layered hexagonal (held flat) AlN with Mg on 25% of the cation sites and Ta on 12.5% of the cation sites, clamped to the wurtzite phase's (0001) plane at -1% biaxial strain, one quasi-random Al30Mg12Ta6N48 cell; r2SCAN (remark: not checked against measurements); a-axis length 3.189 angstrom; lattice constant c 4.538 angstrom
polar orthorhombic ZrO2 with both Si substitution (6.25% of cation sites) and uncompensated O-site vacancies (3.12% of O sites), zero external stress, random alloy modelled by one Zr30Si2O62 SQS; PBEsol (remark: not checked against measurements); a-axis length 5.250 angstrom; b-axis lattice parameter 5.030 angstrom; lattice constant c 5.038 angstrom
w-ZnO:Be with Be at 4.17% of cation sites, zero external stress, random alloy modelled by one Zn46Be2O48 SQS; PBEsol (remark: not checked against measurements); a-axis length 3.205 angstrom; lattice constant c 5.178 angstrom
LuCu2Si2 (I4/mmm); r2SCAN; unit cell dimension a 3.886 angstrom; lattice parameter c 9.941 angstrom; vs expt.: a = 3.907, c = 9.995 Å (ThCr2Si2 type, powder, 300 K, X-ray diffraction)
TiO2 in the anatase structure with Ti-site substitution of 1 Ce per 16 f.u., stress-free, space group C2, the ideal anatase cell's axes a ≤ b; PBEsol (remark: not checked against measurements); unit-cell dimension a 3.798 angstrom; unit cell parameter b 3.798 angstrom; lattice parameter c 9.727 angstrom; volume per formula unit 35.07 Å3; maximum angular distortion of the unit cell from 90° 0.1 deg
Ni2B (I4/mcm); RPBE; unit cell dimension a 5.0109 angstrom; lattice parameter c 4.2995 angstrom; vs expt.: a = 4.991, c = 4.247 Å (C16)
lutetium-doped zinc blende AlN, 4.17 at.% on the cation sublattice, zero external stress, random alloy modelled by one Al46Lu2N48 SQS; PBEsol (remark: not checked against measurements); a-axis length 4.406 angstrom
wurtzite-type GaN with calcium substituted on 16.7% and hafnium on 16.7% of the cation sites, zero external stress, random alloy modelled by one Ga32Ca8Hf8N48 SQS; LDA (remark: not checked against measurements); a-axis length 3.318 angstrom; lattice constant c 5.238 angstrom
layered hexagonal GaN co-doped with 16.7 cat% Ca and 16.7 cat% Ge, held flat, zero external stress, random alloy modelled by one Ga32Ca8Ge8N48 SQS; r2SCAN (remark: not checked against measurements); a-axis length 3.425 angstrom; lattice constant c 4.668 angstrom
HfVP (Pnma), axes b < a < c; r2SCAN; unit cell dimension a 6.556 angstrom; unit-cell parameter b 3.468 angstrom; lattice parameter c 7.838 angstrom
wurtzite-type AlN with strontium substituted on 8.33% and germanium on 8.33% of the cation sites, zero external stress, random alloy modelled by one Al40Sr4Ge4N48 SQS; PBEsol (remark: not checked against measurements); a-axis length 3.179 angstrom; lattice constant c 5.106 angstrom
wurtzite AlN with Nd on 4.17% of the cation sites, stress-free, one quasi-random Al46Nd2N48 cell; PBEsol (remark: not checked against measurements); a-axis length 3.145 angstrom; lattice constant c 5.028 angstrom
GaN in the NaCl (B1) structure containing 41.7% erbium on the metal sites, zero external stress, random alloy modelled by one Ga28Er20N48 SQS; LDA (remark: not checked against measurements); a-axis length 4.519 angstrom
AlN in the NaCl (B1) structure containing 66.7% scandium on the metal sites, zero external stress, random alloy modelled by one Sc32Al16N48 SQS; r²SCAN+rVV10; a-axis length 4.361 angstrom
wurtzite-type AlN with zinc substituted on 8.33% and silicon on 8.33% of the cation sites, (0001) film, 0% biaxial strain, one Al40Zn4Si4N48 SQS; PBEsol (remark: not checked against measurements); a-axis length 3.109 angstrom; lattice constant c 4.997 angstrom
LaZnGa (P63/mmc); r2SCAN; unit cell dimension a 4.488 angstrom; lattice parameter c 8.075 angstrom
hexagonal AlN (layered, basal planes fixed flat) with site occupancies of 8.33% Zn (cation) and 8.33% O (anion), zero external stress, random alloy modelled by one Al44Zn4N44O4 SQS; r²SCAN+rVV10 (remark: not checked against measurements); a-axis length 3.297 angstrom; lattice constant c 4.176 angstrom
wurtzite GaN with Sc on 25% of the cation sites, stress-free, one quasi-random Ga36Sc12N48 cell; PBEsol; a-axis length 3.268 angstrom; lattice constant c 5.197 angstrom
polar Pca2₁ HfO2 containing Mg on 6.25% of cation sites together with compensating O-site vacancies on 3.12% of O sites, (001) film, +2% biaxial strain, one Hf30Mg2O62 SQS; LDA (remark: not checked against measurements); a-axis length 5.259 angstrom; b-axis lattice parameter 5.082 angstrom; lattice constant c 4.952 angstrom
polar orthorhombic (Pca21) HfO2 with Y on 3.12% of the cation sites and Ta on 3.12% of the cation sites, stress-free, one quasi-random Hf30YTaO64 cell; r2SCAN (remark: not checked against measurements); a-axis length 5.253 angstrom; b-axis lattice parameter 5.036 angstrom; lattice constant c 5.066 angstrom
polar Pca2₁ HfO2 containing Sr on 3.12% of cation sites together with compensating O-site vacancies on 1.56% of O sites, zero external stress, random alloy modelled by one Hf31SrO63 SQS; r²SCAN+rVV10 (remark: not checked against measurements); a-axis length 5.243 angstrom; b-axis lattice parameter 5.022 angstrom; lattice constant c 5.067 angstrom
NiAs-type rhodium monotelluride; r2SCAN; unit cell dimension a 4.0216 angstrom; lattice parameter c 5.7077 angstrom; vs expt.: a = 3.99, c = 5.66 Å (NiAs type, X-ray diffraction)
AlN in the NaCl (B1) structure containing 8.33% indium on the metal sites, zero external stress, random alloy modelled by one Al44In4N48 SQS; r²SCAN+rVV10 (remark: not checked against measurements); a-axis length 4.100 angstrom
indium-doped bulk AlN in the graphite-like hexagonal phase (sheets held planar, 25% total doping on a cation basis, alternating doped and undoped sheets), σ = 0, Al36In12N48 supercell; PBEsol (remark: not checked against measurements); a-axis length 3.414 angstrom; lattice constant c 4.417 angstrom
polar orthorhombic (Pca21) Hf0.5Zr0.5O2 with Ge on 6.25% of the cation sites, (111) film at +2% biaxial strain, one quasi-random Hf15Zr15Ge2O64 cell; r²SCAN+rVV10 (remark: not checked against measurements); a-axis length 5.331 angstrom; b-axis lattice parameter 5.051 angstrom; lattice constant c 5.073 angstrom
w-Al0.75Sc0.25N:Ga with Ga at 8.33% of cation sites, (0001) film, -3% biaxial strain, one Al32Sc12Ga4N48 SQS; PBEsol (remark: not checked against measurements); a-axis length 3.132 angstrom; lattice constant c 5.170 angstrom
perovskite (SrTiO3)_4 containing 1 substitutional Zr at Ti positions, pseudomorphic (001) layer, equibiaxial strain 0%, crystal symmetry P1, pseudocubic axis convention a ≤ b; r²SCAN+rVV10 (remark: not checked against measurements; for one orientation of the dopants); unit-cell dimension a 3.953 angstrom; unit cell parameter b 3.953 angstrom; lattice parameter c 3.978 angstrom; volume per formula unit 62.15 Å3; mean bridging-anion bond angle between neighbouring octahedra 166.9 deg; maximum angular distortion of the unit cell from 90° 0.1 deg
ZnO in the NaCl (B1) structure containing 50% cadmium on the metal sites, zero external stress, random alloy modelled by one Zn24Cd24O48 SQS; r2SCAN (remark: not checked against measurements; an electronic state is unsure); a-axis length 4.518 angstrom
perovskite-type BaTiO3 with 2 Al on the Ti sublattice and 1 vacancy on the O sublattice per 8 formula units, lowest-energy config. found, stress = 0, SG P4mm, pseudocubic a ≤ b ≤ c; PBEsol (remark: not checked against measurements); unit-cell dimension a 3.917 angstrom; unit cell parameter b 3.917 angstrom; lattice parameter c 4.067 angstrom; volume per formula unit 62.40 Å3; mean bridging-anion bond angle between neighbouring octahedra 173.2 deg
CaHgSn (P63mc); r2SCAN; unit cell dimension a 4.833 angstrom; lattice parameter c 7.812 angstrom
polar Pca2₁ ZrO2 containing Dy on 18.8% of cation sites together with compensating O-site vacancies on 4.69% of O sites, zero external stress, random alloy modelled by one Zr26Dy6O61 SQS; r2SCAN (remark: not checked against measurements; the polar phase is strongly distorted; a more distorted form of the stress-free polar phase is lower); a-axis length 5.264 angstrom; b-axis lattice parameter 5.144 angstrom; lattice constant c 5.180 angstrom
AlN:As (wurtzite, 8.33% of anion sites substituted), σ = 0, Al48N44As4 supercell; PBEsol (remark: not checked against measurements); a-axis length 3.183 angstrom; lattice constant c 5.094 angstrom